formula; space group; method; result
Ga4RuSc5; P4/mmm; r²SCAN; "minimum scandium–ruthenium bond distance d_min 2.77 Å; minimum scandium–gallium bond distance d_min 2.87 Å"
Ag2BaMg3; P6/mmm; r²SCAN; density of electronic states at εF 0.52 per eV per atom
K-phase NO2SiY; C2/c; r²SCAN; "mean atoms-in-molecules (AIM) charge on Y 2.27 e; mean atoms-in-molecules (AIM) charge on Si 3.26 e; mean atoms-in-molecules (AIM) charge on O -1.61 e; mean atoms-in-molecules (AIM) charge on N -2.31 e"
Ga5Mg2Zn4; Immm; r²SCAN; "zinc 3d density of states at the Fermi energy per eV per zinc atom 0.010; gallium 4s density of states at the Fermi energy per eV per gallium atom 0.11; gallium 4p density of states at the Fermi energy per eV per gallium atom 0.31"
Li4Mn3O8Sn; C2/m; r²SCAN+U; separation of the two highest valence bands in the VBM spin channel 0.17 eV
Br2ClNbO; C2; HSE06; calculated electronic band gap 3.09 eV
Ruddlesden–Popper LaNaO4Ti; -; r²SCAN; "5d orbital population per La atom (occupied states) 1.1; lanthanum 5d band centre (filled states only, valence band top at zero) -2.01 eV; 4f orbital population per La atom (occupied states) 0.2; lanthanum 4f band centre (filled states only, valence band top at zero) -1.15 eV; 3d orbital population per Ti atom (occupied states) 2.0; titanium 3d band centre (filled states only, valence band top at zero) -2.98 eV"
MnMoTa2; Pmma; r²SCAN; "Vzz at the Mo nucleus 1.31 ×10²¹ V/m²; Mo quadrupolar asymmetry parameter ηQ 0.35; magnitude of CQ(Mo) 0.696 MHz; highest zero-field quadrupole resonance frequency of the Mo nuclei 0.204 MHz; Vzz at the Mn nucleus 1.45 ×10²¹ V/m²; Mn quadrupolar asymmetry parameter ηQ 0.61"
Li4S4Sb; Cmcm; r²SCAN; magnetic moment per atom 0.00 μB per atom
Al4Au3Ca2Ge; P-4m2; r²SCAN; "calcium 3d density of states at the Fermi energy per eV per calcium atom 0.42; gold 5d density of states at the Fermi energy per eV per gold atom 0.088; aluminum 3p density of states at the Fermi energy per eV per aluminum atom 0.44; germanium 4s density of states at the Fermi energy per eV per germanium atom 0.084; germanium 4p density of states at the Fermi energy per eV per germanium atom 0.30"
GaO3Y; R-3c; HSE06; calculated electronic band gap 5.92 eV
Ba2Cu2Cm2Ti2O11; P4/mmm; r²SCAN+U; "5p orbital population per Ba atom (occupied states) 5.9; barium 5p band centre (filled states only, valence band top at zero) -11.77 eV; 3d orbital population per Cu atom (occupied states) 9.2; copper 3d band centre (filled states only, valence band top at zero) -4.27 eV; Cm 6d orbital occupancy per atom 1.1; mean energy of filled Cm 6d states referenced to the top of the valence band -3.88 eV"